{"formula": "orthorhombic NiAuIn", "sg": "No. 74", "xc": "BLYP", "ΔHf [eV per atom]": -0.2}
{"formula": "PdCoO₂ delafossite", "case": "+3.6% shear strain between [11-20] and [0001]", "xc": "revTPSS", "density of states within about 0.2 eV of the Fermi energy [states/eV per atom]": 0.159, "mean Fermi speed [10⁵ m/s]": 5.321}
{"formula": "rhombohedral Ag₂CaGeCl₆", "sg": "No. 146", "xc": "PBEsol", "c33 [GPa]": 48.47, "c44 [GPa]": 9.81, "Poisson's ratio (Voigt–Reuss–Hill average)": 0.409, "vL (polycrystal) [km/s]": 3.727, "transverse elastic wave velocity in the polycrystal [km/s]": 1.461, "elastic Debye temperature θD [K]": 170.4}
{"formula": "ZrMoSi6", "sg": "P4/mmm", "xc": "r2SCAN", "net spin moment [μB/atom]": 0.1}